First-principles data

At the EV93 level, Ta2CrMn2Fe (C2/m) (remark: doubtful) shows a net magnetization of 0.66 μB per atom.
At the r²SCAN level, ScPtCo2 (P4/mmm) (under 10 GPa) shows a net magnetization of 0.69 μB per atom.